When Ba3SrBi4O10 (Pmc21) is calculated with hybrid DFT (HSE06) (remark: doubtful: it includes the strain energy of another functional's geometry), the mixing enthalpy with respect to Pnma Sr₂Bi₂O₅ and Pnma Ba₂Bi₂O₅ is 2.680 meV atom⁻¹.